CH2CH2I adsorbed on Mo(110) precovered with 10.7 F per nm², 1.12 nm² cell | rev-vdW-DF2 (remark: the layer rearranges into a higher form than its reference, and a lower one may exist; an adsorbed state may be short-lived; the layer has a lower arrangement that the search missed) | shortest C–Mo bond length between adsorbate and surface 2.31 Å | shortest I–Mo bond length between adsorbate and surface 2.75 Å | longest carbon-hydrogen bond length in the adsorbate 1.11 Å | C–C bond distance in the adsorbate 1.51 Å | d_C–I of the adsorbed species 2.22 Å